formula; symmetry; case; functional; work function [eV]
NbNi3; Pmmn; (001) surface, film 9.0 angstroms in thickness; DFT (r2SCAN); 4.3